## MgTaZn in P4/nmm
r2SCAN results
average DOS within approximately ±0.2 eV of the Fermi level: 0.444 states/eV per atom
orientationally averaged unscreened plasma frequency: 4.446 eV
basal-plane Drude plasma energy ħω_p: 5.077 eV
c-axis unscreened plasma energy: 2.785 eV
ρ × λ (directional average): 15.93 10⁻¹⁶ Ω m²
resistivity–mean free path product in the basal plane: 12.35 10⁻¹⁶ Ω m²